When the gas-phase dissociative electron attachment e⁻ + HtBu-amd → (CH3)2CNC(CH3)NHC(CH3)3 + CH3⁻ (parent molecule: N,N'-di-tert-butylacetamidine) is calculated with r²SCAN-D4//ωB97X-D3(BJ) (remark: not checked against measurements), the minimum energy thermochemically required for the reaction at 0 K is 2.80 eV.
We ran ωB97M-V//ωB97X-D3(BJ) on dissociative electron attachment to gas-phase WO₂F₂ yielding F⁻ and WO₂F (remark: not checked against measurements) and found that its minimum energy thermochemically required for the reaction at 0 K is 2.69 eV.
When the gas-phase ion-pair formation e⁻ + InMe2(StBu) → InMe2⁺ + StBu⁻ + e⁻ is calculated with PBE0-D3(BJ)//ωB97X-D3(BJ) (remark: not checked against measurements), the minimum energy thermochemically required for the reaction at 0 K is 7.02 eV.
We ran r²SCAN-D4//ωB97X-D3(BJ) on the gas-phase dissociative electron attachment e⁻ + Nb(NtBu)Br → Nb(NtBu) + Br⁻ (remark: not checked against measurements) and found that its minimum energy thermochemically required for the reaction at 0 K is 0.80 eV.
We ran ωB97M-V//ωB97X-D3(BJ) on the gas-phase dissociative electron attachment e⁻ + Al(Me-amd) → Al⁻ + Me-amd (Me-amd: N,N'-dimethylacetamidinato) (remark: not checked against measurements) and found that its minimum energy thermochemically required for the reaction at 0 K is 4.09 eV.
We ran B2GP-PLYP-D3(BJ)//ωB97X-D3(BJ) on the gas-phase dissociative ionization e⁻ + InMe(NMe3) → In(NMe3) + CH3⁺ + 2 e⁻ (remark: not checked against measurements) and found that its minimum energy thermochemically required for the reaction at 0 K is 12.01 eV.
We ran PBE0-D3(BJ)//ωB97X-D3(BJ) on dissociative electron ionisation of isolated Sc(SiH₃)₃ (products: Sc(SiH₃)₂, SiH₃⁺, 2 e⁻) (remark: not checked against measurements; an electronic state is unsure) and found that its minimum energy thermochemically required for the reaction at 0 K is 10.43 eV.
We ran ωB97M-V//ωB97X-D3(BJ) on the fragmentation of an isolated SiCl₂(OSiH₃) molecule into SiCl₂⁻ and SiH₃O upon electron attachment (remark: not checked against measurements) and found that its minimum energy thermochemically required for the reaction at 0 K is 2.53 eV.
We ran ωB97M-V//ωB97X-D3(BJ) on the fragmentation of an isolated Ni(CO)(PH₃) molecule into Ni(CO)⁻ and PH₃ upon electron attachment (remark: not checked against measurements) and found that its minimum energy thermochemically required for the reaction at 0 K is 1.04 eV.
We ran r²SCAN-D4//ωB97X-D3(BJ) on the electron-induced loss of a singly charged chlorine cation from gas-phase MoCl(OH) leaving neutral Mo(OH) and 2 free electrons (remark: not checked against measurements) and found that its minimum energy thermochemically required for the reaction at 0 K is 17.26 eV.
When the electron-induced loss of a singly charged chlorine cation from gas-phase OsOCl₂ leaving neutral OsOCl and 2 free electrons is calculated with CCSD(T)//ωB97X-D3(BJ) (remark: not checked against measurements; some of this molecule's thresholds have a large triples correction; includes a large, rough spin-orbit shift), the minimum energy thermochemically required for the reaction at 0 K is 16.57 eV.
We ran PBE0-D3(BJ)//ωB97X-D3(BJ) on the gas-phase dissociative ionization e⁻ + ZrCl3(NHtBu) → ZrCl3 + NHtBu⁺ (rearranged) + 2 e⁻ (remark: not checked against measurements) and found that its minimum energy thermochemically required for the reaction at 0 K is 9.03 eV.
We ran ωB97M-V//ωB97X-D3(BJ) on dissociative electron attachment to gas-phase AsF₂Br yielding F⁻ and AsFBr (remark: not checked against measurements) and found that its minimum energy thermochemically required for the reaction at 0 K is 1.35 eV.
When the gas-phase dissociative ionization e⁻ + InMe(tBu) → In(tBu) + CH3⁺ + 2 e⁻ is calculated with r²SCAN-D4//ωB97X-D3(BJ) (remark: not checked against measurements), the minimum energy thermochemically required for the reaction at 0 K is 11.33 eV.
When the gas-phase ion-pair formation e⁻ + SiH3(SMe) → SiH3⁺ + SMe⁻ + e⁻ is calculated with PBE0-D3(BJ)//ωB97X-D3(BJ) (remark: not checked against measurements), the minimum energy thermochemically required for the reaction at 0 K is 10.00 eV.
When the gas-phase dissociative electron attachment e⁻ + Ir(N2) → Ir⁻ + N2 is calculated with r²SCAN-D4//ωB97X-D3(BJ) (remark: not checked against measurements), the minimum energy thermochemically required for the reaction at 0 K is -0.27 eV.
We ran ωB97M-V//ωB97X-D3(BJ) on the gas-phase dissociative ionization e⁻ + SeCl(SH) → Se(SH)⁺ + Cl + 2 e⁻ (remark: not checked against measurements; a ground state's spin is unsure) and found that its minimum energy thermochemically required for the reaction at 0 K is 11.47 eV.
We ran CCSD(T)//ωB97X-D3(BJ) on the gas-phase dissociative ionization e⁻ + SnMe2(SiH3) → SnMe(SiH3) + CH3⁺ + 2 e⁻ (remark: not checked against measurements) and found that its minimum energy thermochemically required for the reaction at 0 K is 11.60 eV.
We ran ωB97M-V//ωB97X-D3(BJ) on dissociative electron ionisation of isolated RhCl(OH) (products: RhCl, OH⁺, 2 e⁻) (remark: not checked against measurements) and found that its minimum energy thermochemically required for the reaction at 0 K is 15.89 eV.
We ran PBE0-D3(BJ)//ωB97X-D3(BJ) on dissociative electron attachment to gas-phase GeCl₃I yielding Cl⁻ and GeCl₂I (remark: not checked against measurements) and found that its minimum energy thermochemically required for the reaction at 0 K is 0.08 eV.
We ran ωB97M-V//ωB97X-D3(BJ) on the gas-phase dissociative electron attachment e⁻ + InMe2(vinyl) → InMe(vinyl) + CH3⁻ (remark: not checked against measurements) and found that its minimum energy thermochemically required for the reaction at 0 K is 2.70 eV.
When the gas-phase dissociative electron attachment e⁻ + Ta(NtBu)(NEt2)2 → Ta(NtBu)(NEt2) + NEt2⁻ is calculated with r²SCAN-D4//ωB97X-D3(BJ) (remark: not checked against measurements), the minimum energy thermochemically required for the reaction at 0 K is 3.32 eV.
When the gas-phase dissociative electron attachment e⁻ + CrMe → Cr⁻ + CH3 is calculated with r²SCAN-D4//ωB97X-D3(BJ) (remark: not checked against measurements), the minimum energy thermochemically required for the reaction at 0 K is 1.50 eV.
We ran ωB97M-V//ωB97X-D3(BJ) on dissociative electron attachment to gas-phase GeOI₂ yielding I⁻ and GeOI (remark: not checked against measurements) and found that its minimum energy thermochemically required for the reaction at 0 K is -1.01 eV.
We ran CCSD(T)//ωB97X-D3(BJ) on the gas-phase dissociative electron attachment e⁻ + NbOCl → NbO⁻ + Cl (remark: not checked against measurements; some of this molecule's thresholds have a large triples correction) and found that its minimum energy thermochemically required for the reaction at 0 K is 3.18 eV.
We ran ωB97M-V//ωB97X-D3(BJ) on the fragmentation of an isolated MoF₅(NH₂) molecule into MoF₅⁻ and NH₂ upon electron attachment (remark: not checked against measurements) and found that its minimum energy thermochemically required for the reaction at 0 K is -1.33 eV.
When dissociative electron ionisation of an isolated Rh(OH)₃ molecule into Rh(OH)₂⁺, neutral OH and 2 outgoing electrons is calculated with B2GP-PLYP-D3(BJ)//ωB97X-D3(BJ) (remark: not checked against measurements; a ground state's spin is unsure), the minimum energy thermochemically required for the reaction at 0 K is 11.88 eV.
We ran ωB97M-V//ωB97X-D3(BJ) on the gas-phase ion-pair formation e⁻ + IrF4 → IrF3⁺ + F⁻ + e⁻ (remark: not checked against measurements; includes a large, rough spin-orbit shift; a ground state's spin is unsure) and found that its minimum energy thermochemically required for the reaction at 0 K is 11.27 eV.
We ran r²SCAN-D4//ωB97X-D3(BJ) on the gas-phase ion-pair formation e⁻ + CoF2Cl → CoFCl⁺ + F⁻ + e⁻ (remark: not checked against measurements) and found that its minimum energy thermochemically required for the reaction at 0 K is 10.49 eV.
When the gas-phase dissociative electron attachment e⁻ + HfCp2Cl → HfCp2⁻ + Cl is calculated with PBE0-D3(BJ)//ωB97X-D3(BJ) (remark: not checked against measurements), the minimum energy thermochemically required for the reaction at 0 K is 5.07 eV.
When the gas-phase dissociative ionization e⁻ + B(NMe2)2 → B(NMe2) + NMe2⁺ + 2 e⁻ is calculated with CCSD(T)//ωB97X-D3(BJ) (remark: not checked against measurements; a ground state's spin is unsure; the ion is taken intact, though it has a lower isomer), the minimum energy thermochemically required for the reaction at 0 K is 12.16 eV.
When the gas-phase dissociative ionization e⁻ + Se(CF3)Cl → Se(CF3)⁺ + Cl + 2 e⁻ is calculated with B2GP-PLYP-D3(BJ)//ωB97X-D3(BJ) (remark: not checked against measurements), the minimum energy thermochemically required for the reaction at 0 K is 12.43 eV.